First-principles data

At the r2SCAN level, potassium strontium phosphate (space group #62) shows a hull distance of 0.0 meV/atom, a cohesive energy (E_coh) of 5.39 eV atom⁻¹ and a density of 3.75 g/cm3.